First-principles data

DFT (PBEsol) run on Mg5Sc3 (space group I4/mmm) finished: bulk modulus B_0 = 48 GPa
r2SCAN meta-GGA run on SrMgZnGa2 (space group I-4m2), under 2 GPa (remark: without LO-TO splitting) finished: highest phonon wavenumber at q = 0 (without LO–TO splitting) = 260 cm-1
r²SCAN+SOC run on Ba3NP (space group P6_3/mmc) finished: CBM effective mass = 0.36 m₀
LAK run on Ag3In2GaO6 (space group C2/m) finished: calculated band gap = 1.04 eV
r²SCAN+D3(BJ) run on InSnTe3 (space group P-31m) finished: maximum phonon frequency at Γ (simulation cell) = 206.3 cm-1
TM run on Mg2ZrS3O (space group Cm) finished: formation energy per atom = -1.80 eV/atom
PBEsol+U run on Fr2MnI4Cl2 (space group I4/mmm) (remark: doubtful: it includes the strain energy of another functional's geometry) finished: mixing energy relative to Fr2MnCl6 and Fr2MnI6 in the Fm-3m structure = 1.165 meV atom⁻¹
MACE-MPA-0 (machine-learned potential) run on TiVCr4 (space group F-43m), on the lattice of TiTaCr4 finished: frequency of the lowest Γ-point optical mode (negative values denote imaginary frequencies) = 146.1 cm-1
rSCAN run on Mg3Pd2Cu (space group P4/mmm) finished: formation energy per atom = -0.51 eV/atom
DFT (PBEsol) run on Hf5Co (space group P4/mmm) finished: density of states within about 0.2 eV of the Fermi energy = 1.042 states/eV per atom, Hill-averaged shear modulus G_H = 52.55 GPa, Young's modulus E in the Hill approximation = 138.2 GPa, c11 = 218.1 GPa, c12 = 72.69 GPa, c13 = 96.32 GPa
PBEsol+DMFT run on Zr2Ni2AlSb (space group I-42d) finished: highest long-lived on-site d-electron moment in the paramagnetic (PM) phase = 0.000 Bohr magnetons, maximum instantaneous local moment of a d shell = 1.008 Bohr magnetons
GFN1-xTB (tight binding) run on InGa5As6 (space group P31m) (remark: without LO-TO splitting) finished: highest phonon wavenumber at q = 0 (without LO–TO splitting) = 243 cm-1